First-principles data

PBEsol gives a single Co adatom on Ru(0001) with Pb in a quarter of its top layer (remark: the same calculation in r2SCAN+rVV10 missed its lab check on metal adatoms; a lower site may have been missed; the added element's arrangement is assumed; one such structure, met by chance) an E<sub>ad</sub> from the free atom, after surface incorporation or rearrangement of -6.484 eV. HSE06 ΔSCF on r2SCAN+rVV10 geometries predicts that a surface Hf atom (bonded to 5 O, and to 2 Cl of the adsorbate; 0.8 Å below the adsorbate-free surface's top heavy atom) beside intact adsorbed TaCl5 on pristine monoclinic HfO<sub>2</sub>(001) (coverage 0.95 per nm²) (remark: its lab check passed, but had no case like this; the surface is metastable, as it has a lower form; at best metastable, as a reacted form is lower; less sure for a transition metal in a compound) has a Hf 4f7/2 chemical shift referenced to the substrate's own Hf 4f7/2 line of 0.22 eV. harmonic transition-state theory on rev-vdW-DF2 predicts that the bond-breaking step CH<sub>3</sub>CH<sub>2</sub>OH* → CH<sub>2</sub>CH<sub>2</sub>OH* + hydrogen adatom on iridium (111) with a preadsorbed CO density of 7.8 nm⁻² (1.03 nm² cell) (remark: this method missed its lab check on clean surfaces' barriers; the layer rearranges into a higher form than its reference, and a lower one may exist; the barrier may be too high, as the path starts above the reactants' lowest state) has a log10(k<sub>f</sub>/s⁻¹) at 200 °C of 0.4, a log10(k<sub>f</sub>/s⁻¹) at 300 °C of 2.4, a log10(k<sub>f</sub>/s⁻¹) at 400 °C of 3.8 and a log10 of the backward rate constant in site⁻¹ s⁻¹ at 300 °C and unit coverages of 6.4. rev-vdW-DF2 predicts that the reaction SiF2I* → SiFI* + F* on Mo/Si-terminated tetragonal MoSi2(110) (remark: not checked against measurements) has a reaction energy relative to isolated adsorbed species, without coadsorbate interactions of 0.85 eV. r2SCAN predicts that C segregant at the Σ3 (112)[1-10] STGB in bcc W (one solute atom per 0.74 nm²) (remark: not checked against measurements) has an energy to move an interstitial solute from bulk W to the free surface, solute as found on cleavage (negative if bound) of -1.94 eV. HSE06+D3(BJ) predicts that interstitial H near the interface of amorphous Al2O3 on SnO(001) (0.0 Å into the SnO from interface 1, bonded to 1 O at charge +1, bonded to 1 Sn at charge -1) (remark: one site in one model; one charge is only metastable; includes a wider rearrangement of the stack; the H stays a proton, with its electrons on the stack's own atoms; its depth differs with its charge; this method missed its lab check; includes rebonding) has an ε<sub>vert</sub>(0→+1) − E<sub>VBM</sub>(SnO) of 0.48 eV, a reorganisation energy released in charge state +1 after vertical charge transition from 0 of 1.80 eV and a mass-weighted structural difference between the equilibrium geometries in charge states +1 and 0 of 13.3 amu^½ Å. r2SCAN on r2SCAN+rVV10 geometries predicts that a C atom (bonded to 3 H and C) of intact adsorbed EtSH on α-Al<sub>2</sub>O<sub>3</sub>(1-102) after hydroxylation, with 4.1 OH/nm² in terminal and 4.1 OH/nm² in bridging positions (coverage 0.82 per nm²) (remark: at best metastable, as a reacted form is lower) has an atoms-in-molecules (AIM) charge on C in the ground state of 0.02 e, a Q<sub>Bader</sub> of C (final state, incl. core-hole charge) of -1.07 e and a ΔN<sub>Bader</sub> of the adsorbate (core-hole state minus ground state, overestimates charge transfer) of 0.11. G0W0@r2SCAN + r2SCAN relaxation energies predicts that the point defect Ru<sub>Zn</sub> in ordered ZnSe<sub>0.25</sub>S<sub>0.75</sub> in P-43m (an ordered alloy) (remark: less sure for a partly filled d or f shell; the host's gap may be too narrow; not converged with the cell's size; not checked against measurements) has an E(+/2+) - E<sub>VBM</sub> of 0.86 eV. LAK on r2SCAN geometries predicts that a Ga atom (bonded to 4 O; 3.69 Å from the defect) at interstitial H (charge -1; as H on metal; nearest metals In at 1.7 Å, In at 2.1 Å, In at 2.9 Å, Ga at 3.0 Å and In at 3.6 Å) in amorphous indium-gallium oxide (3:1 In:Ga) (remark: such values missed their lab check; a learned potential made the glass; usually not the lowest form at this charge; includes a lasting rearrangement of the glass) has a nuclear quadrupole coupling constant C_Q of ⁷¹Ga of -20.8 MHz. HSE06 gives Be on Ga's site next to Ca on Ga's site in wurtzite GaN in P63mc (charge -1, spin 1/2, about C1 symmetry, nucleus: Be with 4 N at 1.79 to 1.81 Å, part of the defect, 1.8 Å from the atom with the most spin) a principal hyperfine value of Be-9, smallest in magnitude of 2.54 MHz, an intermediate-magnitude principal ⁹Be hyperfine value of 5.24 MHz and a principal ⁹Be hyperfine coupling largest in magnitude of 6.01 MHz. LAK on r2SCAN geometries predicts that SiGe (F-43m) with Be on 1.56% of the Si sites (3.7×10²⁰ cm⁻³) (ordered alloy, periodic array of neutral dopants, at the undoped r2SCAN lattice, no spin-orbit coupling) (remark: the same calculation in HSE06 missed its lab check) has a calculated shift in bandgap energy from the undoped to the doped crystal (host-like band edges) of -0.080 eV. r2SCAN+rVV10//rev-vdW-DF2 gives the reaction MoO2Cl2* + Si* → MoO2Cl* + SiCl* on Si-terminated Mo3Si(110) precovered with 11.8 O per nm² (1.35 nm² cell) (remark: this method puts whole depositions too far uphill; the surface itself rearranges; the layer rearranges into a higher form than its reference, and a lower one may exist; it may split as it lands; an adsorbed state may be short-lived; the layer has a lower arrangement that the search missed) a reaction energy relative to isolated adsorbed species, without coadsorbate interactions of -1.28 eV.